VSO4 (No. 63) by r2SCAN => formation energy from the elements -1.8 eV atom⁻¹
Mg2MnPd3Te3 (No. 44) by r2SCAN => formation energy from the elements -0.7 eV atom⁻¹
half-Heusler HfPtGe by r2SCAN => formation energy from the elements -1.1 eV atom⁻¹
Na5NiO4 (Pbca), temperature: 300 by r2SCAN+U => four-phonon contribution to the total scattering rate of heat-carrying phonons at 300 K (BTE, r2SCAN+U) 5.0 %, MFP above which phonons contribute half of κL at 300 K from the Boltzmann transport equation with r²SCAN+U 27.8 nm
InGaTe2 (No. 160), temperature: 300 by Boltzmann equation in r2SCAN+rVV10 => orientation-averaged phonon thermal conductivity at 300 K from r²SCAN Boltzmann transport calculations 7.41 W/(m K), κ_lat along the lowest-conductivity axis (T = 300 K, BTE, r²SCAN) 1.26 W/(m K), lattice thermal conductivity anisotropy ratio κ_max/κ_min at 300 K (BTE, r2SCAN) 8.30, average relative linewidth ⟨Γ/ω⟩ at 300 K from the r2SCAN phonon Boltzmann equation 0.85 %, relative coherence contribution to the lattice thermal conductivity at 300 K (BTE, r2SCAN) 0.28 %
NiMnAl2O6 (No. 146) by r2SCAN+U => D_calc 4.87 g/cm³, energy relative to competing phases 53 meV per atom
LiCuFeSnS4 (No. 82) by r2SCAN+U => G-modulus 24 GPa, modulus of elasticity in tension 63 GPa
NaVCl6 (C2/c) by r2SCAN+rVV10 => formation energy from the elements -1.5 eV atom⁻¹
chalcopyrite-ordered Ga2SbAs by r2SCAN+rVV10 => incompressibility 64 GPa
Pt2VO6 (C2/m), temperature: 300 by HSE06 => HSE06-BTE ratio of four-phonon to total scattering for heat-conducting modes at T = 300 K 4.4 %, phonon MFP at 50% of cumulative κL at 300 K from the HSE06 Boltzmann transport equation 104.0 nm
NaBiSe2 (I41/amd) by HSE06 => calculated minimum direct band gap 1.05 eV
ZnGaAlSiN4 (No. 82) by HSE06 => magnetic moment per atom 0.0 Bohr magnetons per atom